First-principles data

crystal & case & functional & remark & activation barrier (from the adsorbed state) [eV] & transition-state energy (relative to the separated reactants) [eV] \\
\hline
methylated amorphous SiO2 (a model of SiOCH), with 2.8 Si-CH3 and 1.4 OH per nm², carrying the product of O-H* + Ru(C6H6)(chd) → O-Ru(C6H6)(chd·H)* & reaction Ru(C6H6)(chd·H)* + H2 → RuH(C6H6)* + chd·H2, lateral cell area: 1.45 nm² & rev-vdW-DF2//r²SCAN+rVV10 & not checked against measurements; a lower path may exist; an unconfirmed saddle; one patch of a glass that a learned potential made; the saddle may be that of another motion; the slab may have a lower form & 1.40 & 1.33 \\